Simulation summary

According to PBEsol, a neutral Ca antisite on the Au site (Ca_Au) in CaMg2Au2 (P4/mmm, tetragonal) (relative to the pure elements, supercell of 30 atoms) has an E_f of 1.82 eV. According to PBEsol, a neutral Ca-on-Y antisite in CaYAgCu (F-43m) (32-atom cell, from the pure elements) has an E_f of 0.10 eV. According to LDA, neutral interstitial Y (Y_i) in YAgS2 (Pnma, orthorhombic) (relative to the pure elements, supercell of 32 atoms) (remark: doubtful: it includes the strain energy of another functional's geometry) has an E_f of -1.18 eV. According to r2SCAN, neutral interstitial Hf (Hf_i) in SrHf2N3 (Immm, orthorhombic) (relative to the pure elements, supercell of 30 atoms) has an E_f of 6.02 eV. According to r2SCAN-L, a neutral Ba vacancy in BaSe3 (Pc) (32-atom cell, Se-rich) (remark: doubtful: it includes the strain energy of another functional's geometry) has an E_f of 1.25 eV. According to optB86b-vdW, a neutral Ru vacancy in RuIr7 (Fm-3m) (32-atom cell, Ir-rich) (remark: doubtful: it includes the strain energy of another functional's geometry) has an E_f of 1.42 eV. According to PET-OMat-S+D3(BJ) (machine-learned potential), a neutral missing Ta atom (v_Ta) (site 1 of 2) in TaTe3 (P21/m, monoclinic) (32-atom simulation cell, Ta-rich chemical potentials) has an E_f of 2.11 eV. According to r2SCAN, a neutral As antisite on the Be site (As_Be) in SrBeAsH (P4/nmm, tetragonal) (relative to the pure elements, supercell of 32 atoms) has an E_f of 3.51 eV. According to PBEsol, a neutral missing Si atom (v_Si) (site 2 of 2) in W2TiSi2C5 (R3m, rhombohedral) (relative to the pure elements, supercell of 40 atoms) has an E_f of 4.11 eV. According to HSE06, a neutral missing O atom (v_O) (site 3 of 4) in Cs2Li2TiO4 (P-1, triclinic) (relative to the pure elements, supercell of 36 atoms) (remark: doubtful: it includes the strain energy of another functional's geometry) has an E_f of 6.09 eV. At the r2SCAN level, a neutral missing P atom (v_P) in UPS (P4/nmm, tetragonal) (relative to the pure elements, supercell of 24 atoms) (remark: doubtful: it includes the strain energy of another functional's geometry) shows an E_f of 1.58 eV. At the HSE06 level, a neutral missing Al atom (Va_Al) in V3Al (Cmmm, orthorhombic) (36-atom simulation cell, Al-rich chemical potentials) (remark: doubtful: it includes the strain energy of another functional's geometry) shows an E_f of 2.02 eV. At the PET-OMAD-S+D3(BJ) (machine-learned potential) level, a neutral Al vacancy (next to 4 P) in GaAl2P2Sb (Imm2) (30-atom cell, from the pure elements) shows an E_f of 3.77 eV. At the r2SCAN+SOC level, a neutral missing Ti atom (v_Ti) in TiHf2C2N (P3m1, trigonal) (relative to the pure elements, supercell of 24 atoms) shows an E_f of 6.62 eV. At the HSE06 level, a neutral Te antisite on the Se site (Te_Se) (next to 1 Pd, 2 Pt and 1 Te) in PtPdTe2Se2 (Pc, monoclinic) (relative to the pure elements, supercell of 24 atoms) (remark: doubtful: it includes the strain energy of another functional's geometry) shows an E_f of -0.14 eV. At the HSE06 level, a neutral missing S atom (v_S) (site 2 of 8) in Hg3Zn5S8 (Pm, monoclinic) (relative to the pure elements, supercell of 32 atoms) (remark: doubtful: it includes the strain energy of another functional's geometry) shows an E_f of 1.19 eV. According to r2SCAN, a neutral missing O atom (v_O) (next to 2 Cd and 2 Zn) in CdZnO2 (Cmmm, orthorhombic) (relative to the pure elements, supercell of 32 atoms) has an E_f of 2.91 eV. According to LDA, a neutral missing Se atom (v_Se) in Pd2SeS3 (Pc, monoclinic) (relative to the pure elements, supercell of 24 atoms) (remark: doubtful: it includes the strain energy of another functional's geometry) has an E_f of 2.41 eV. According to rMS-RPBEl, a neutral missing N atom (v_N) (next to 1 Al and 3 Nb) in Nb3AlC2N2 (P3m1, trigonal) (relative to the pure elements, supercell of 32 atoms) (remark: doubtful: it includes the strain energy of another functional's geometry) has an E_f of 1.91 eV. According to PBEsol, a neutral missing Ge atom (v_Ge) (site 1 of 2) in GeSiC3 (Cm, monoclinic) (relative to the pure elements, supercell of 50 atoms) (remark: doubtful: it relaxed to a cell whose proportions differ from the given one's by over 8%) has an E_f of -0.63 eV. At the PBEsol level, a neutral Zr-on-Pt antisite (next to 8 Mg and 4 Pt) in Mg2ZrPt3 (P4/mmm) (24-atom cell, from the pure elements) shows an E_f of 2.87 eV. At the N12 level, a neutral missing Ga atom (v_Ga) (site 3 of 8) in Ga8TeSe5S2 (P1, triclinic) (relative to the pure elements, supercell of 32 atoms) (remark: doubtful: it includes the strain energy of another functional's geometry) shows an E_f of 2.09 eV. According to SevenNet-l3i5 (machine-learned potential), a neutral missing Lu atom (v_Lu) (site 1 of 3) in Lu5Sn3O (Fmmm, orthorhombic) (relative to the pure elements, supercell of 36 atoms) has an E_f of 1.32 eV. According to LDA, a neutral P antisite on the Ge site (P_Ge) in tetragonal GeP (32-atom simulation cell, P-rich chemical potentials) (remark: doubtful: it includes the strain energy of another functional's geometry) has an E_f of 0.21 eV. According to SevenNet-l3i5+D3(BJ) (machine-learned potential), a neutral Cl interstitial in La2H2Cl3I (P3m1) (32-atom cell, from the pure elements) has an E_f of -0.24 eV. According to PBEsol, a neutral Ge-on-Ir antisite (6-fold site) in Ti4Ir7Ge6 (Im-3m) (34-atom cell, from the pure elements) has an E_f of 4.57 eV. According to r2SCAN+D3(BJ), a neutral V vacancy in SbVO4 (I41md) (24-atom cell, from the pure elements) has an E_f of 6.83 eV. According to PET-OMAD-S (machine-learned potential), a neutral S vacancy in In2Ga2S3Se3 (R3) (40-atom cell, from the pure elements) has an E_f of 1.69 eV. At the GAM level, a neutral missing Zn atom (v_Zn) in Sr2RuZnO6 (I4/m, tetragonal) (relative to the pure elements, supercell of 40 atoms) (remark: doubtful: it includes the strain energy of another functional's geometry) shows an E_f of 3.64 eV. At the PET-MAD-S 1.6 (machine-learned potential) level, a neutral missing Sb atom (v_Sb) (next to 2 Y) in Ba3YSb3 (C2/c, monoclinic) (relative to the pure elements, supercell of 28 atoms) shows an E_f of 3.87 eV. At the LDA level, a neutral H interstitial in Sn2Sb2Te5 (P-3m1) (36-atom cell, from the pure elements) (remark: doubtful: it includes the strain energy of another functional's geometry) shows an E_f of 0.72 eV. According to MACE-MPA-0 (machine-learned potential), a neutral Zr antisite on the Sr site (Zr_Sr) in Sr2ZrAlO6 (Fm-3m, cubic) (relative to the pure elements, supercell of 30 atoms) has an E_f of -3.78 eV.